{"formula": "Cr2Fe4AlGa", "sg": "P-4m2", "xc": "MACE-MPA-0 (machine-learned potential)", "energy of mixing from CrFe2Al and CrFe2Ga in the F-43m structure [meV/atom]": 3.555}